Simulation summary

crystal & symmetry & system & functional & result \\
\hline
tetragonal CoPt$_3$Ni$_{12}$ & P4/mmm & - & DFT (r2SCAN) & density of electronic states g(E) within roughly 0.4 eV on either side of the Fermi level 1.110 states/eV per atom; spin polarization P close to the Fermi level -71.10 %; highest spin moment of any atom 2.036 μ_B \\
A15 V3Si & Pm-3n & +2.25% shear strain between [110] and [001] & rSCAN & density of electronic states g(E) within roughly 0.2 eV on either side of the Fermi level 1.427 states/eV per atom \\
tetragonal BaYMn$_4$P$_4$ & P4/mmm & - & DFT (r2SCAN) & density of electronic states g(E) within roughly 0.2 eV on either side of the Fermi level 0.393 states/eV per atom; spin polarization P close to the Fermi level -2.16 %; highest spin moment of any atom 2.156 μ_B \\
rhombohedral CuIn$_2$PtO$_6$ & R3 & constrained to the CuBi$_2$PtO$_6$ lattice & PBEsol+DMFT & largest persistent d-electron local moment in the paramagnet 0.946 μ_B; largest instantaneous d-electron local moment 0.984 μ_B \\